crystal & space group & system & method & formation energy [eV] \\
\hline
Bi₃Sc₂SbTe₉ & P1 & V_{Te}× (site 4 of 9), 30-atom cell, from the pure elements & rVV10 & 1.51 \\